crystal & case & theory & remark & result \\
\hline
Ti(0001) slab with a single Ag-for-Ti substitution at 4.5 Å depth & - & BEEF-vdW on rescaled rev-vdW-DF2 geometries & the same calculation in rev-vdW-DF2 missed its lab check on pure metals; magnetic, but relaxed without spin & substitution energy (Ag taken from solid Ag, Ti returned to solid Ti) 0.33 eV \\
reaction Ir(cyclo[CCH2CH2CHCHCH2CH2CH])(Cp)* → Ir(Cp)* + cyclo[CCH2CH2CHCHCH2CH2CH]* on Ir(100) & - & harmonic transition-state theory on RPBE//rev-vdW-DF2 & the saddle is mainly another motion than the bond's breaking; further bonds break past the saddle & log10 of the backward rate constant in s⁻¹ (300 °C, per site at unit coverages) -1.6 \\
β-Ga2O3 & (N_O–V_O) defect complex, O sites: CN = 3 to Ga, d_avg = 1.91 Å, and CN = 4 to Ga, d_avg = 2.01 Å, M = 0 μB (q = +1), 1 μB (q = 0), metastable at q = +1 & DD-r²SCAN & one charge is never the lowest (negative U); one vibration describes it poorly; the host also self-traps holes; such barriers missed their lab check, and real ones can be far lower & classical capture barrier from the configuration-coordinate curves (hole capture at charge 0) 1.55 eV \\
Pca2₁ HfO2 with 6.25% Ba on cation sites, compensated by vacancies on 3.12% of O sites & (111) thin film, -2% epitaxial strain, one Hf30Ba2O62 SQS supercell, lowest unconstrained path found for ferroelectric switching of 32 f.u. & r²SCAN+rVV10 & not checked against measurements; the path passes a structure below both polar states & switching barrier 17.0 meV per formula unit \\